[DFT-PBEsol] CrNZr2 (No. 194): density = 6.812 g/cm^3, mean NN distance = 2.403 angstrom, a = 3.158 angstrom, unit-cell parameter c = 14.02 angstrom, Cr-site bond length averaged over the 12 nearest neighbours = 2.997 angstrom
[DFT-PBE] Cr4FeMnS8 (No. 216) (remark: not the ground state; doubtful: the average over energy may be far from the value at the Fermi level itself, and can even change the other way): mean density of states in a window of roughly ±0.4 eV centred on EF = 0.420 states/eV per atom, DOS spin polarization near EF = -23.17 %
[DFT (LDA)] CdS2Sn (No. 99), under an applied pressure of 1.5 GPa: computed Eg = 0.00 eV
[HSE06@PBE] AgI (P63mc), started as P63mc: computed Eg = 2.40 eV [experiment: AgI (phase not stated): band gap 2.8 eV (direct)]